crystal & system & theory & remark & solution energy (taking up corundum and H2O and giving off monoclinic ZrO2) [eV per Al] \\
\hline
free-standing (001) slab of polar orthorhombic (Pca21) ZrO$_{2}$ with 6 cation layers & polar axis c, 1×2 cell, with 2 × (OH⁻ added on the positive face and H⁺ added on the negative face), doped with 1 Al for Zr and 1 interstitial H per 53 Å² cell, dopants in the middle layers & PBEsol on r2SCAN+rVV10 geometries & not checked against measurements & 0.497 \\